Task: estimate the DFT (r2SCAN) result for the calcium–fluorine complex (Ca(Zr)–F(i)) in monoclinic zirconium oxide (#14) (remark: Ca_Zr–F_i(-1) can rearrange into a lower defect; the host may rearrange around Ca_Zr–F_i(-1); Ca_Zr–F_i can rearrange into a lower defect).
Answer: metastable transition level above valence band (-1/-2) 1.39 eV

Task: estimate the r²SCAN with HSE06 band edges result for a boron vacancy in takedaite (tricalcium diborate) (in the growth environment that most promotes this defect).
Answer: formation energy with Fermi level at valence band top (charge +2) 0.42 eV, formation energy with Fermi level at valence band top (charge +1) 1.19 eV, formation energy with Fermi level at valence band top (charge 0) 3.53 eV, formation energy with Fermi level at valence band top (charge -1) 5.88 eV, formation energy with Fermi level at valence band top (charge -2) 8.94 eV and formation energy with Fermi level at valence band top (charge -3) 12.08 eV

Q: What does r²SCAN with HSE06 band edges give for a strontium self-interstitial in Sr2ZnO3 (#62) (remark: further charges may be stable)?
A: The transition level above valence band (+2/+1) is 4.19 eV, the transition level below conduction band (+2/+1) is 0.11 eV, the transition level above valence band (+1/0) is 4.27 eV and the transition level below conduction band (+1/0) is 0.03 eV.

Q: What does DFT (r2SCAN) give for the (0001) surface plane of LaPd2In (#194) (top layer La, then Pd and, on the other side, top layer Pd, then In)?
A: The mean surface energy is 1.09 J/m² and the mean tensile surface stress averaged over directions is 0.5 N/m.